DFT results

Formula	Case	Theory	Remark	Infrared intensity (per cell, field normal to the surface) [km/mol]
β-Si$_{3}$N$_{4}$(0001) with 6.0 NH$_{2}$/nm² and 6.0 NH/nm²	band of the wag of SiH2 bonded to I and N (one mode per cell) at the reacting site after the step N-H* + SiH2I2 → N-SiH2I* + HI, 1.5 nm² supercell	GGA-PBEsol	not checked against measurements; the product may have lower forms	1.6